Calculated properties

A surface Mo atom (bonded to O and 10 Mo, and to 2 C of the adsorbate; 1.1 Å below the adsorbate-free surface's top heavy atom) beside intact adsorbed C2H4 on Mo(110) surface with a 1/2 ML (2×1) oxygen overlayer in threefold sites (adsorbate coverage of 0.89 per nm²) was studied in r²SCAN+rVV10 (remark: a bond of the surface opens), where its internuclear distance of the molybdenum-oxygen bond equals 2.10 Å, its shortest Mo–Mo bond equals 2.54 Å, its maximum bond distance r_max(Mo–Mo) equals 3.21 Å, its distance from Mo to the nearest C atom of the adsorbate equals 2.20 Å and its d_max(Mo–C_ads) equals 2.40 Å.